Calculated properties

The (0001) surface of V3Ru2Fe2 [R-3m] (17.7 Å film) was studied in r2SCAN (remark: doubtful), where its magnetic moment per atom equals 0.54 μB per atom.
Within PBEsol, the FePt2Ni2 (11-20) surface [R3m, #160] (9.3 Å film) is found to have a magnetic moment per atom of 0.95 μB per atom.
NdIrInAl2Ga2 [P-4m2] was studied in mBEEF, where its magnetic moment per atom equals 0.48 μB per atom.
The (100) surface of BaFeSi3 [I4mm] (6.4 Å film) was studied in PBEsol, where its magnetic moment per atom equals 0.23 μB per atom.
tolbachite (CuCl2) [C2/m] was studied in r2SCAN+D3(BJ), where its magnetic moment per atom equals 0.33 μB per atom.
Within PBEsol+SOC, the inverse Heusler Mn2FeGa (110) surface [F-43m, #216] (4.0 Å film) is found to have a magnetic moment per atom of 1.99 μB per atom.
Within HSE12, the RhCo2Al4 (10-11) surface [R-3m, #166] (10.4 Å film) is found to have a magnetic moment per atom of 0.38 μB per atom.
Within HSE06, Sm2Mo2C3 [C2/m, #12] is found to have a magnetic moment per atom of 1.53 μB per atom.
the RuTlF6 (11-20) surface [R-3m, #166] (3.9 Å film) was studied in HSE06, where its magnetic moment per atom equals 0.38 μB per atom.
Within PBEsol, Os2AlInO8 [P-1, #2] is found to have a magnetic moment per atom of 0.10 μB per atom.
Within BLYP, a (100)-oriented film of Fe7Ni3 (about 13 Å thick ({110} on the underlying cubic axes), with Co for the outermost Fe) is found to have a magnetic moment per atom of 1.88 μB per atom.
Within PBEsol, TaFeIr6 [Pmma, #51] (remark: not the ground state) is found to have a magnetic moment per atom of 0.42 μB per atom.
the NaVF4 (001) surface [P2_1/c, #14] (7.3 Å film) was studied in PBEsol, where its magnetic moment per atom equals 0.33 μB per atom.
Within r2SCAN, a (100)-oriented film of CaCuP2 (about 10 Å thick (on the ordered crystal's own axes), with Y for the outermost Ca) is found to have a magnetic moment per atom of 0.02 μB per atom.
the VTlF2 (11-20) surface [R-3m, #166] (9.8 Å film) was studied in PBEsol, where its magnetic moment per atom equals 0.75 μB per atom.
YMnNiGe2 [I-4m2, #119] was studied in HSE06, where its magnetic moment per atom equals 0.88 μB per atom.
L12 TiCo3 was studied in PBEsol+SOC, where its magnetic moment per atom equals 0.66 μB per atom.
Within BEEF-vdW, the (110) surface of CoPt2Pd [P4/mmm] (7.6 Å film) is found to have a magnetic moment per atom of 0.74 μB per atom.
Within PBEsol+SOC, NiPt2Ag5 [Cmmm] is found to have a magnetic moment per atom of 0.06 μB per atom.
A (110) film of Mg2Cr2O7 (about 15 Å thick (on the ordered crystal's own axes), with Se for the outermost O) was studied in PBEsol, where its magnetic moment per atom equals 0.30 μB per atom.
Within r2SCAN, the Co2ZnAl3 (101) surface [P4/mmm, #123] (5.5 Å film) is found to have a magnetic moment per atom of 0.28 μB per atom.
Ce2TeSeCl2 [P4mm] was studied in GAM, where its magnetic moment per atom equals 0.33 μB per atom.
the GdAgSi (10-10) surface [P-62m, #189] (12.1 Å film) was studied in HSE06, where its magnetic moment per atom equals 2.34 μB per atom.
Within HISS, the AgMnSe2 (11-20) surface [R3m, #160] (5.5 Å film) (remark: not the ground state) is found to have a magnetic moment per atom of 1.00 μB per atom.
An ultrathin sheet of Cr2Se2ClI [Pmm2, #25] (1 layer) was studied in rVV10, where its magnetic moment per atom equals 1.00 μB per atom.
Within AM05, the Zr2Ti2CrN5 (110) surface [I4mm, #107] (8.7 Å film) (remark: not the ground state) is found to have a magnetic moment per atom of 0.28 μB per atom.
Within LDA, Mg2MnSe3 [Imm2] (remark: not the ground state) is found to have a magnetic moment per atom of 0.83 μB per atom.
Within PBEsol+SOC, the (10-10) surface of Li3NdBi2 [P-3m1] (4.0 Å film) is found to have a magnetic moment per atom of 0.56 μB per atom.
Within PBEsol, the (001) surface of gamma-LiFeO2 [I41/amd] (8.1 Å film) is found to have a magnetic moment per atom of 0.88 μB per atom.
Within PBEsol, the Ru2CoAg (11-20) surface [P3m1, #156] (5.4 Å film) (remark: doubtful) is found to have a magnetic moment per atom of 0.32 μB per atom.
Within HSE06, the La3CoGa3Ge2 (10-10) surface [P-62m, #189] (6.2 Å film) is found to have a magnetic moment per atom of 0.12 μB per atom.
Within HISS, the LaCu2F6 (110) surface [C2/m, #12] (14.7 Å film) is found to have a magnetic moment per atom of 0.11 μB per atom.